Within rev-vdW-DF2, an ordered monolayer of the phosphonic acid C10H6F17O3P (R-PO(OH)2 → RPO3H* + H*, R = 1H,1H,2H,2H-perfluorodecyl, H* on a surface anion) on bare MgO(100) (3.79 molecules per nm², 2 per cell) (remark: this kind of calculation missed its lab check; such changes were mostly too negative; protons moved, so the layer isn't quite the equation's product; the molecules pull a cation off the surface, and may etch it) is found to have a work function change upon coating (vacuum level shift, no band bending) of 1.59 eV.

Within harmonic transition-state theory on r2SCAN+rVV10//rev-vdW-DF2, the reaction SiN(CH3)2* → N(CH3)2* + Si* on Ru/Si-terminated CsCl-type RuSi(110) precovered with 14.4 Si per nm² (in-plane cell area 0.97 nm²) (remark: the same calculation in rev-vdW-DF2 missed its lab check on clean surfaces' barriers; the surface itself rearranges; an adsorbed state may be short-lived) is found to have a log10 of the reverse reaction rate per site in s⁻¹ at unit coverages and 300 °C of 5.3.

Au replacing Ti in tetragonal strontium titanate [I4/mcm] (in the q = -1 charge state) was studied in r2SCAN, where its mean Bader charge per atom for 4 O atoms lying 2.0 Å from the defect center equals -1.18 e, its mean Bader charge per atom for 2 O atoms lying 2.3 Å from the defect center equals -1.20 e, its mean Bader charge per atom for 8 Sr atoms lying 3.4 Å from the defect center equals 1.62 e, its Bader atomic charge at a single Ti site (distance to defect centre: 3.9 Å) equals 2.28 e and its mean Bader charge per atom for 2 Ti atoms lying 4.0 Å from the defect center equals 2.25 e.

Within r2SCAN, O on P's site next to Si on Ga's site in zinc-blende GaP [F-43m] (charge 0, Cs symmetry, local vibrational mode: the 4th highest of 6, in a phonon gap) (remark: its lab check passed, but had no case like this) is found to have a Δω_harm (¹⁶O → ¹⁸O at the defect O) of -3.7 cm-1 and a harmonic vibrational frequency shift on substituting ³⁰Si for the defect's ²⁸Si of -0.6 cm-1.

The band of the O-H stretch of OH bonded to Ge (one mode per cell) at the reacting site after the step H2O(g) → OH* + H* (at the two atoms of one dimer (bare Ge and bare Ge)) on otherwise H-terminated Si(001)-2×1 (in-plane cell area of 2.4 nm²) was studied in r2SCAN+rVV10 (remark: not checked against measurements; the product may have lower forms), where its infrared intensity I⊥ (per cell, field perpendicular to the surface plane) equals 16 km/mol.

layered hexagonal (held flat) AlN with Be on 4.17% of the cation sites and Sn on 4.17% of the cation sites (stress-free, one quasi-random Al44Be2Sn2N48 cell) was studied in r2SCAN+rVV10, where its effective coordination number of Al equals 4.6, its average bond length of Al equals 1.942 angstrom, its effective coordination number of Be equals 3.7, its average bond length of Be equals 1.862 angstrom, its effective coordination number of Sn equals 4.8 and its average bond length of Sn equals 2.057 angstrom.

An O atom (bonded to 1 In and 2 Ga; 2.80 Å from the defect) at an O vacancy (charge 0; the missing O was bonded to 1 Ga and 3 Zn; nearest metals Ga at 1.4 Å, Zn at 1.7 Å, Zn at 1.7 Å, Zn at 2.3 Å and Zn at 3.3 Å) in amorphous oxide with a metal composition of In:Ga:Zn = 1:1:2 was studied in r2SCAN (remark: not checked against measurements; a learned potential made the glass; with the core hole its sign may differ), where its initial-state ΔBE(O 1s) vs. the O mean in the defect-free film equals 0.06 eV and its change in the atom's initial-state O 1s binding energy on introducing the defect equals -0.19 eV.

The recoil ejection of GeCl from the surface of HCl-modified Ge(100) (3.1 HCl nm⁻² added to the bare p(2×2) buckled-dimer surface) (single trajectory, recoil energy 6.964 eV, whole GeCl group kicked along the outward surface normal, 3 Ge–Ge bonds to the surface, group's Ge atom 2.03 Å below the topmost atom, 1.28 nm² cell, 0 K) was studied in r2SCAN molecular dynamics, where its vertical displacement of GeCl at 161.39 fs equals 3.50 angstrom, its vertical displacement of GeCl at 200.99 fs equals 4.00 angstrom and its vertical displacement of GeCl at 247.19 fs equals 4.52 angstrom.